Crystal; Space group; Case; Functional; Remark; Result
polar orthorhombic (Pca21) Hf0.5Zr0.5O2 with Sr on 3.12% of the cation sites and compensating vacancies on 1.56% of the O sites; -; (001) film at +2% biaxial strain, one quasi-random Zr16Hf15SrO63 cell, uniform polarization reversal through the tetragonal structure; r2SCAN+rVV10; "the band's highest image may be no saddle; the tetragonal structure is no minimum here, so the path may pass by others"; "volume per cation site (at the transition state) 34.79 Å³; computed band gap (at the transition state) 4.22 eV"
breakdown of Ti(C6H6)2(NH3) already adsorbed on N/Ti-terminated TiN(100) into Ti(C6H6)(NH3)* and C6H6*; -; -; optB88-vdW//rev-vdW-DF2; "the same calculation in rev-vdW-DF2 missed its lab check; the path may rise further; only an estimate, as no saddle converged"; activation barrier from the adsorbed reactant 0.83 eV
a-GaZnO (Ga:Zn = 2:1); -; O atom (bonded to 2 Ga and 1 Zn at 1.80 to 2.17 Å), defect-free, quenched sample 5; LAK on r2SCAN geometries; "such values missed their lab check; a learned potential made the glass"; quadrupole coupling C_Q of ¹⁷O 3.75 MHz
SiC; #216; lithium interstitial at the Si-core Lomer edge dislocation, Burgers vector 1/2⟨110⟩, line along ⟨110⟩, glide plane (001), core structure: 5/7 ring, one defect per 12.3 Å of line; HSE06 on r2SCAN geometries; "the same calculation in r2SCAN missed its lab check in Si; the crystal between the cell's cores is strongly sheared"; binding energy to the dislocation (positive if they attract, charge +1) 1.58 eV
surface-bound HF on (210)-oriented HfSi (silicon termination, axial lengths b < c < a); -; -; detailed balance with unit sticking on r2SCAN+rVV10//rev-vdW-DF2; the same calculation in rev-vdW-DF2 missed its lab check on binding energies; "log10 of the desorption rate constant in s⁻¹ (200 °C) 7.1; log10 of the desorption rate constant in s⁻¹ (300 °C) 8.5; log10 of the desorption rate constant in s⁻¹ (400 °C) 9.4"
AlN(10-10), with one NH2 on each top Al and one H on each top N; -; "reaction N-AlH2(NMe3)* + NH3 → N-AlH(NH2)(NMe3)* + H2 (co-reactant's ligand exchange; following N-H* + AlH3(NMe3) → N-AlH2(NMe3)* + H2; the grafted Al is bonded to one N and two NH2 of the surface), 0.93 nm² cell"; transition-state theory on r2SCAN+rVV10; this method missed its lab check on barriers; "log10 of the rate constant of crossing the barrier in s⁻¹ (from the adsorbed state, 300 °C) 5.7; log10 of the rate constant of crossing the barrier in s⁻¹ (from the adsorbed state, 400 °C) 6.7"
amorphous In-Zn oxide (In:Zn = 1:5); -; "Zn atom (bonded to 4 O; 3.39 Å from the defect) at an O vacancy holding one H (charge +1; as H on metal; the missing O was bonded to 2 In and 2 Zn; nearest metals Zn at 2.0 Å, Zn at 2.0 Å, In at 2.2 Å, In at 2.9 Å and Zn at 3.2 Å)"; LAK on r2SCAN geometries; "such values missed their lab check; a learned potential made the glass"; quadrupole coupling C_Q of ⁶⁷Zn 20.8 MHz
Al2O3-covered Si(001); -; "Si dangling bond (backed by three Si) with P in place of the Si (charge 0; 0.7 Å into the Si from the interface; nearest its centre are P at 0.0 Å, Si at 2.3 Å and Si at 2.3 Å) in a stack"; PBEsol on HSE06 geometries; "atoms' shifts narrowly missed their lab check; one small model of the interface"; initial-state Al 2p binding-energy shift caused by the defect (one atom 4.0 Å from the defect's centre) -0.07 eV